Simulation summary

## C [Fd-3m, #227], under uniaxial tension along [211], all other stress components relaxed
r2SCAN results
lateral strain in the [01-1] direction at 15% elongation: -0.7 %

## WSi2 [I4/mmm, #139], C11b structure, uniaxial compression along [110], all other stress components relaxed
r2SCAN results
ε_trans (⊥ load, ⊥ [001]) at ε_axial = −12%: 1.4 %
ε_trans (⊥ load, ⊥ [001]) at ε_axial = −14%: 1.8 %

## NiSi [Pnma, #62], MnP structure, setting with c > a > b, under uniaxial compressive stress along [001]
r2SCAN results
ε_trans (⊥ load, ⊥ [100]) at ε_axial = −10%: 7.5 %

## Ta [Im-3m], in compression along [111], other stresses relaxed
r2SCAN results
lateral strain ε_lat parallel to [1-10] at 0.8% axial shortening: 0.3 %
lateral strain ε_lat parallel to [1-10] at 2% axial shortening: 0.7 %
lateral strain ε_lat parallel to [1-10] at 4% axial shortening: 1.5 %
lateral strain ε_lat parallel to [1-10] at 6% axial shortening: 2.5 %
lateral strain ε_lat parallel to [1-10] at 8% axial shortening: 3.3 %

## W [Im-3m, #229], under uniaxial tension along [210], all other stress components relaxed
r2SCAN results
lateral strain in the [001] direction at 15% elongation: -3.4 %

## WC [P-6m2, #187], WC-type, uniaxial tension along [2-1-10], other stress components relaxed
r2SCAN results
lateral strain in the [0001] direction at 1% elongation: -0.1 %
lateral strain in the [0001] direction at 2.5% elongation: -0.3 %
lateral strain in the [0001] direction at 5% elongation: -0.6 %
lateral strain in the [0001] direction at 7.5% elongation: -0.9 %
lateral strain in the [0001] direction at 10% elongation: -1.1 %
lateral strain in the [0001] direction at 12.5% elongation: -1.4 %

## TaN [P-6m2, #187], WC-type, uniaxial tension along [10-11], other stress components relaxed
r2SCAN results
lateral strain ε_lat normal to the plane containing the load axis and [-12-10] at 12.5% longitudinal tensile strain: -3.0 %
lateral strain ε_lat normal to the plane containing the load axis and [-12-10] at 13.8% longitudinal tensile strain: -3.5 %
lateral strain ε_lat normal to the plane containing the load axis and [-12-10] at 15% longitudinal tensile strain: -4.1 %

## Si [Fd-3m, #227], under [100] uniaxial compressive stress
r2SCAN results
ε_trans (⊥ load, ⊥ [010]) at ε_axial = −0.8%: 0.2 %
ε_trans (⊥ load, ⊥ [010]) at ε_axial = −2%: 0.6 %
ε_trans (⊥ load, ⊥ [010]) at ε_axial = −4%: 1.2 %
ε_trans (⊥ load, ⊥ [010]) at ε_axial = −6%: 1.8 %
ε_trans (⊥ load, ⊥ [010]) at ε_axial = −8%: 2.5 %
ε_trans (⊥ load, ⊥ [010]) at ε_axial = −10%: 3.2 %

## Al [Fm-3m, #225], under uniaxial tension along [211], all other stress components relaxed
r2SCAN results
lateral strain ε_lat normal to the plane containing the load axis and [01-1] at 1% longitudinal tensile strain: -0.3 %
lateral strain ε_lat normal to the plane containing the load axis and [01-1] at 2.5% longitudinal tensile strain: -0.7 %
lateral strain ε_lat normal to the plane containing the load axis and [01-1] at 5% longitudinal tensile strain: -1.3 %
lateral strain ε_lat normal to the plane containing the load axis and [01-1] at 7.5% longitudinal tensile strain: -2.0 %
lateral strain ε_lat normal to the plane containing the load axis and [01-1] at 10% longitudinal tensile strain: -2.7 %
lateral strain ε_lat normal to the plane containing the load axis and [01-1] at 12.5% longitudinal tensile strain: -3.5 %

## Ge [Fd-3m], in compression along [111], other stresses relaxed
r2SCAN results
lateral strain ε_lat parallel to [1-10] at 0.8% axial shortening: 0.1 %
lateral strain ε_lat parallel to [1-10] at 2% axial shortening: 0.3 %
lateral strain ε_lat parallel to [1-10] at 4% axial shortening: 0.7 %
lateral strain ε_lat parallel to [1-10] at 6% axial shortening: 1.1 %
lateral strain ε_lat parallel to [1-10] at 8% axial shortening: 1.6 %
lateral strain ε_lat parallel to [1-10] at 10% axial shortening: 2.3 %

## GaN [P63mc], ordered alloy with In on 1 of 2 Ga sites, wurtzite structure, neutral GaInN2 cell of symmetry P3m1, In fills whole (0001) planes, in tension along [0001], other stresses relaxed
r2SCAN results
lateral strain ε_lat normal to the plane containing the load axis and [2-1-10] at 15% longitudinal tensile strain: -2.0 %
lateral strain ε_lat normal to the plane containing the load axis and [2-1-10] at 16.2% longitudinal tensile strain: -1.9 %
lateral strain ε_lat normal to the plane containing the load axis and [2-1-10] at 17.5% longitudinal tensile strain: -1.8 %

## TiSi2 [Fddd, #70], C54 cell with b < a < c, [010] tension with full relaxation of lateral and shear stresses
r2SCAN results
lateral strain in the [100] direction at 1% elongation: -0.1 %
lateral strain in the [100] direction at 2.5% elongation: -0.1 %
lateral strain in the [100] direction at 5% elongation: -0.2 %
lateral strain in the [100] direction at 7.5% elongation: -0.1 %
lateral strain in the [100] direction at 10% elongation: 0.0 %
lateral strain in the [100] direction at 12.5% elongation: 0.0 %

## SiO2 [P3_121, #152], trigonal α-quartz lattice, stretched along [0001], other strains unconstrained
r2SCAN results
remark: past the peak, where the crystal may have given way; past the first instability in r2SCAN
lateral strain in the [2-1-10] direction at 48.8% elongation: -11.1 %

## Mo [Im-3m], in tension along [100], other stresses relaxed
r2SCAN results
lateral strain ε_lat normal to the plane containing the load axis and [010] at 15% longitudinal tensile strain: -4.2 %

## GaAs [F-43m, #216], relaxed [100] tensile loading at a fixed hydrostatic pressure of −2 GPa, stress and strain measured from equilibrium at that pressure
r2SCAN results
lateral strain in the [010] direction at 30% elongation: -4.0 %
lateral strain in the [010] direction at 32.5% elongation: -4.2 %
lateral strain in the [010] direction at 35% elongation: -4.6 %
lateral strain in the [010] direction at 37.5% elongation: -5.5 %

## Ir [Fm-3m, #225], under uniaxial tension along [111], all other stress components relaxed
r2SCAN results
remark: past the first instability in r2SCAN
lateral strain ε_lat normal to the plane containing the load axis and [1-10] at 10% longitudinal tensile strain: -1.5 %
lateral strain ε_lat normal to the plane containing the load axis and [1-10] at 12.5% longitudinal tensile strain: -1.8 %
lateral strain ε_lat normal to the plane containing the load axis and [1-10] at 15% longitudinal tensile strain: -2.2 %
lateral strain ε_lat normal to the plane containing the load axis and [1-10] at 17.5% longitudinal tensile strain: -2.5 %
lateral strain ε_lat normal to the plane containing the load axis and [1-10] at 20% longitudinal tensile strain: -2.8 %
lateral strain ε_lat normal to the plane containing the load axis and [1-10] at 22.5% longitudinal tensile strain: -3.1 %

## BaTiO3 [P4mm, #99], tetragonal perovskite structure, in tension along [100], other stresses relaxed
r2SCAN results
remark: in r2SCAN the structure is unstable, or nearly so, even before it's strained
lateral strain in the [010] direction at 1% elongation: -0.2 %
lateral strain in the [010] direction at 2.5% elongation: -0.6 %
lateral strain in the [010] direction at 5% elongation: -1.1 %
lateral strain in the [010] direction at 7.5% elongation: -1.6 %
lateral strain in the [010] direction at 10% elongation: -2.0 %
lateral strain in the [010] direction at 12.5% elongation: -2.5 %

## Ru [P6_3/mmc, #194], under [10-10] uniaxial compressive stress
r2SCAN results
ε_trans (⊥ load, ⊥ [-12-10]) at ε_axial = −0.8%: 0.2 %
ε_trans (⊥ load, ⊥ [-12-10]) at ε_axial = −2%: 0.4 %
ε_trans (⊥ load, ⊥ [-12-10]) at ε_axial = −4%: 0.8 %
ε_trans (⊥ load, ⊥ [-12-10]) at ε_axial = −6%: 1.1 %
ε_trans (⊥ load, ⊥ [-12-10]) at ε_axial = −8%: 1.4 %
ε_trans (⊥ load, ⊥ [-12-10]) at ε_axial = −10%: 1.6 %

## Si3N4 [P6_3/m, #176], β-Si3N4-type phase, tensile loading in the [0001] direction, all other stresses zero
r2SCAN results
lateral strain ε_lat normal to the plane containing the load axis and [2-1-10] at 15% longitudinal tensile strain: -2.9 %
lateral strain ε_lat normal to the plane containing the load axis and [2-1-10] at 17.5% longitudinal tensile strain: -3.5 %
lateral strain ε_lat normal to the plane containing the load axis and [2-1-10] at 20% longitudinal tensile strain: -4.2 %
lateral strain ε_lat normal to the plane containing the load axis and [2-1-10] at 22.5% longitudinal tensile strain: -5.0 %
lateral strain ε_lat normal to the plane containing the load axis and [2-1-10] at 25% longitudinal tensile strain: -6.0 %
lateral strain ε_lat normal to the plane containing the load axis and [2-1-10] at 26.2% longitudinal tensile strain: -6.8 %

## TiN [Fm-3m, #225], [111] tensile test at a constant confining pressure of 4 GPa, other stresses relaxed, stress and strain measured from the hydrostatically compressed state
r2SCAN results
lateral strain in the [1-10] direction at 1% elongation: -0.2 %
lateral strain in the [1-10] direction at 2.5% elongation: -0.6 %
lateral strain in the [1-10] direction at 5% elongation: -1.1 %
lateral strain in the [1-10] direction at 7.5% elongation: -1.6 %
lateral strain in the [1-10] direction at 10% elongation: -2.1 %
lateral strain in the [1-10] direction at 12.5% elongation: -2.5 %

## AlN [P6_3mc, #186], hexagonal wurtzite, uniaxial [0001] tension superimposed on a constant hydrostatic tensile preload of 2 GPa, other stresses relaxed, stress and strain zeroed after preloading
r2SCAN results
lateral strain in the [2-1-10] direction at 1% elongation: -0.2 %
lateral strain in the [2-1-10] direction at 2.5% elongation: -0.4 %
lateral strain in the [2-1-10] direction at 5% elongation: -0.7 %
lateral strain in the [2-1-10] direction at 7.5% elongation: -1.0 %
lateral strain in the [2-1-10] direction at 10% elongation: -1.1 %
lateral strain in the [2-1-10] direction at 12.5% elongation: -1.2 %

## CoSi2 [Fm-3m], fluorite-type structure, in tension along [100], other stresses relaxed
r2SCAN results
remark: run without spin, though a magnetic state lies lower at the highest stress
lateral strain ε_lat normal to the plane containing the load axis and [010] at 1% longitudinal tensile strain: -0.4 %
lateral strain ε_lat normal to the plane containing the load axis and [010] at 2.5% longitudinal tensile strain: -0.9 %
lateral strain ε_lat normal to the plane containing the load axis and [010] at 5% longitudinal tensile strain: -1.8 %
lateral strain ε_lat normal to the plane containing the load axis and [010] at 7.5% longitudinal tensile strain: -2.7 %
lateral strain ε_lat normal to the plane containing the load axis and [010] at 10% longitudinal tensile strain: -3.4 %
lateral strain ε_lat normal to the plane containing the load axis and [010] at 12.5% longitudinal tensile strain: -4.2 %

## SiC [P6_3mc, #186], 4H polytype, [10-10] uniaxial compression, all other stress components zero
r2SCAN results
lateral strain ε_lat parallel to [-12-10] at 0.8% axial shortening: 0.2 %
lateral strain ε_lat parallel to [-12-10] at 2% axial shortening: 0.5 %
lateral strain ε_lat parallel to [-12-10] at 4% axial shortening: 1.0 %
lateral strain ε_lat parallel to [-12-10] at 6% axial shortening: 1.6 %
lateral strain ε_lat parallel to [-12-10] at 8% axial shortening: 2.4 %
lateral strain ε_lat parallel to [-12-10] at 10% axial shortening: 3.2 %

## MoSi2 [I4/mmm, #139], C11b crystal, stretched in the [101] direction, cell otherwise free to relax
r2SCAN results
remark: past the first instability in r2SCAN
lateral strain in the [010] direction at 12.5% elongation: -2.0 %
lateral strain in the [010] direction at 15% elongation: -2.3 %
lateral strain in the [010] direction at 17.5% elongation: -2.8 %